Computed values

Formula & Symmetry & System & Theory & Remark & Result \\
\hline
In$_{6}$PAs$_{3}$Sb$_{2}$ & P3m1 & $\mathrm{Hg_{In}}$ (site 1 of 6), 16.7% Hg & PBEsol & - & electronic DOS in a window of about ±0.4 eV centered on the Fermi energy 0.507 states/eV per atom \\
WReO$_{6}$ & P4/mmm & $\mathrm{Cl_{O}}$ (next to 2 W), 4.17% Cl & PBEsol & - & electronic DOS in a window of about ±0.4 eV centered on the Fermi energy 0.216 states/eV per atom \\
Sr2FeO3Cl & P4/nmm & N substituting for O (next to 2 Fe), 8.33% N & PBEsol & doubtful & electronic DOS in a window of about ±0.4 eV centered on the Fermi energy 0.304 states/eV per atom; spin polarization near E$_{F}$ -35.21 % \\
In2Ga2AsSc3N8 & Pm & - & SCAN & - & electronic DOS in a window of about ±0.4 eV centered on the Fermi energy 0.042 states/eV per atom \\
NaBiH$_{6}$ & R-3 & $\mathrm{Sn_{Bi}}$, 1 in 4 & PBE & - & electronic DOS in a window of about ±0.4 eV centered on the Fermi energy 0.167 states/eV per atom \\
tetragonal WSi$_{2}$ & - & neutral $\mathrm{V_{W}}$, under -0.5% of biaxial strain in the (001) plane, 27-atom cell & PBE & - & electronic DOS in a window of about ±0.4 eV centered on the Fermi energy 0.168 states/eV per atom \\
Ta$_{2}$Si$_{3}$C$_{5}$ & P3m1 & $\mathrm{B_{C}}$ (site 5 of 5), 20% B & LAK & doubtful & electronic DOS in a window of about ±0.4 eV centered on the Fermi energy 0.236 states/eV per atom \\
TiReSi & P31m & - & r²SCAN & - & electronic DOS in a window of about ±0.4 eV centered on the Fermi energy 0.243 states/eV per atom \\
Ge$_{7}$C & P-43m & - & PBE & - & electronic DOS in a window of about ±0.4 eV centered on the Fermi energy 0.129 states/eV per atom \\
Nb3WC4 & Pm-3m & neutral W-on-Nb antisite, 32-atom cell & PBEsol & - & electronic DOS in a window of about ±0.4 eV centered on the Fermi energy 0.407 states/eV per atom \\
pyrite-type IrS$_{2}$ & - & $\mathrm{Nb_{Ir}}$, 1 in 8 & PBE & doubtful & electronic DOS in a window of about ±0.4 eV centered on the Fermi energy 0.363 states/eV per atom \\
C15 SrPd$_{2}$ & - & - & LAK & - & electronic DOS in a window of about ±0.4 eV centered on the Fermi energy 0.383 states/eV per atom \\
TiTaSi$_{4}$ & C2/m & - & r²SCAN & - & electronic DOS in a window of about ±0.4 eV centered on the Fermi energy 0.385 states/eV per atom \\
B27 TiSi & - & - & optB88-vdW & - & electronic DOS in a window of about ±0.4 eV centered on the Fermi energy 0.433 states/eV per atom \\
Ru$_{3}$Rh & P-6m2 & neutral $\mathrm{Ru_{Rh}}$, 36-atom cell & r²SCAN & - & electronic DOS in a window of about ±0.4 eV centered on the Fermi energy 0.841 states/eV per atom \\
MoAl$_{5}$ & P-1 & $\mathrm{Zn_{Al}}$ (next to 9 Al and 3 Mo), 1 in 30 & r²SCAN+D3(BJ)-ATM & - & electronic DOS in a window of about ±0.4 eV centered on the Fermi energy 0.200 states/eV per atom \\
VSn$_{2}$ & Fddd & $\mathrm{Sb_{Sn}}$ (site 2 of 2), 12.5% Sb & r²SCAN & - & electronic DOS in a window of about ±0.4 eV centered on the Fermi energy 0.608 states/eV per atom \\
Ge4S5Se3 & Cm & - & PBE+D3 & - & electronic DOS in a window of about ±0.4 eV centered on the Fermi energy 0.211 states/eV per atom \\
PdNi$_{7}$Ge$_{4}$Si$_{4}$ & Pm & neutral $\mathrm{V_{Ni}}$ (site 1 of 5), 32-atom cell & PBEsol & - & electronic DOS in a window of about ±0.4 eV centered on the Fermi energy 0.306 states/eV per atom \\
LaB$_{4}$C$_{2}$ & Amm2 & $\mathrm{Cl_{C}}$, 1 in 8 & PBEsol+D3(BJ) & - & electronic DOS in a window of about ±0.4 eV centered on the Fermi energy 0.134 states/eV per atom \\
CaF2-type AuIn$_{2}$ & - & $\mathrm{Pt_{Au}}$, 1 in 8 & revPBE & doubtful & electronic DOS in a window of about ±0.4 eV centered on the Fermi energy 0.336 states/eV per atom \\
L12 Ag3Au & Pm-3m & neutral Ag vacancy, 32-atom cell & PBE & doubtful & electronic DOS in a window of about ±0.4 eV centered on the Fermi energy 0.268 states/eV per atom \\
filled skutterudite LaFe$_{4}$P$_{12}$ & - & neutral $\mathrm{V_{Fe}}$, 34-atom cell & revTPSS & - & electronic DOS in a window of about ±0.4 eV centered on the Fermi energy 0.219 states/eV per atom \\
Nb$_{4}$C$_{2}$PS & P-6m2 & neutral $\mathrm{V_{S}}$, under +2.4% of biaxial strain in the (0001) plane, 32-atom cell & PBEsol & - & electronic DOS in a window of about ±0.4 eV centered on the Fermi energy 0.402 states/eV per atom \\
ordered Hf$_{0.6}$Zr$_{0.4}$N & R-3m & neutral $\mathrm{V_{Zr}}$, 30-atom cell & r²SCAN+SOC & - & electronic DOS in a window of about ±0.4 eV centered on the Fermi energy 0.261 states/eV per atom \\
Ca$_{2}$Ir$_{3}$O$_{8}$ & R-3m & - & LAK & doubtful: the average over energy may be far from the value at the Fermi level itself, and can even change the other way & electronic DOS in a window of about ±0.4 eV centered on the Fermi energy 0.456 states/eV per atom \\
BaSr$_{2}$Nb$_{3}$O$_{9}$ & P-3m1 & - & LDA & - & electronic DOS in a window of about ±0.4 eV centered on the Fermi energy 0.235 states/eV per atom \\
Hf3Ti2N5 & R-3m & Sn substituting for Ti, 25% Sn & PBEsol & - & electronic DOS in a window of about ±0.4 eV centered on the Fermi energy 0.289 states/eV per atom \\
Sn$_{2}$Si$_{4}$C$_{5}$Ge & Cm & $\mathrm{B_{Si}}$ (site 3 of 4), 12.5% B & PBEsol & - & electronic DOS in a window of about ±0.4 eV centered on the Fermi energy 0.079 states/eV per atom \\
Pt$_{5}$TlSi & P4/mmm & $\mathrm{Pb_{Tl}}$, under +2.25% of biaxial strain in the (001) plane (on the ordered crystal's own axes), 1 in 4 & PBE & doubtful & electronic DOS in a window of about ±0.4 eV centered on the Fermi energy 0.398 states/eV per atom \\
ordered Hf$_{0.5}$Ti$_{0.5}$Si & Pmc2$_{1}$ & $\mathrm{Ag_{Ti}}$, 1 in 8 & r²SCAN+rVV10 & - & electronic DOS in a window of about ±0.4 eV centered on the Fermi energy 0.376 states/eV per atom \\
C40 TaSi$_{2}$ & - & - & BLYP & - & electronic DOS in a window of about ±0.4 eV centered on the Fermi energy 0.300 states/eV per atom \\